Calculated properties

When the reaction of adsorbed HI with adsorbed O to give adsorbed OH and adsorbed I on the (110) surface of NiAl terminated by both Al and Ni is calculated with optB88-vdW//rev-vdW-DF2 (remark: not checked against measurements), the reaction energy relative to isolated adsorbed species, without coadsorbate interactions is -1.05 eV.